Calculated properties

compound  symmetry  case  theory  result
Pb4Sb6S13  P1  at 1.5 gigapascals  r2SCAN+rVV10  maximum first-shell Sb–neighbour separation r_max 3.364 angstrom; dilatation ΔV/V -3.751 %
AlIn4P4Sb  Imm2  at 2 gigapascals  r²SCAN  maximum first-shell Sb–neighbour separation r_max 2.735 angstrom; dilatation ΔV/V -2.804 %
NiLaBaSbO6  Cm  at 4 gigapascals  HSE  maximum first-shell Sb–neighbour separation r_max 1.988 angstrom; dilatation ΔV/V -2.534 %
Bi3SbS3  P21/m  +1% biaxial strain in the (100) plane  r²SCAN  maximum first-shell Sb–neighbour separation r_max 3.453 angstrom; out-of-plane strain ε⊥ for the (100) orientation -0.867 %
In3Al2PSb4  C2  +3% biaxial strain in the (001) plane  HSE  maximum first-shell Sb–neighbour separation r_max 2.879 angstrom; out-of-plane strain ε⊥ for the (001) orientation -2.319 %
SnIn5Sb2AsTe  P1  +2% isotropic strain within the (001) plane  r²SCAN  maximum first-shell Sb–neighbour separation r_max 2.893 angstrom; out-of-plane strain ε⊥ for the (001) orientation -1.784 %
Al2Ga4AsSb5  C2  +0.5% isotropic strain within the (001) plane  HSE  maximum first-shell Sb–neighbour separation r_max 2.676 angstrom; out-of-plane strain ε⊥ for the (001) orientation -0.347 %
titanium chromium antimonide Ti6CrSb2  Amm2  -1% [001] uniaxial strain  GGA-PBEsol  maximum first-shell Sb–neighbour separation r_max 2.826 angstrom; average transverse strain 0.443 %
In6NSb2PAs2  Cm  +2.4% isotropic strain within the (001) plane  r²SCAN  maximum first-shell Sb–neighbour separation r_max 2.962 angstrom; out-of-plane strain ε⊥ for the (001) orientation -2.519 %
K2Sb2SSe3  P1  at 6 gigapascals  HSE  maximum first-shell Sb–neighbour separation r_max 2.823 angstrom; dilatation ΔV/V -24.98 %
zinc antimonide Zn3Sb2  C2/m  +2.4% isotropic strain within the (010) plane  r²SCAN  maximum first-shell Sb–neighbour separation r_max 3.617 angstrom; out-of-plane strain ε⊥ for the (010) orientation -1.037 %
AgCuSbO3  Pc  at 2.5 gigapascals  HSE  maximum first-shell Sb–neighbour separation r_max 2.059 angstrom; dilatation ΔV/V -2.723 %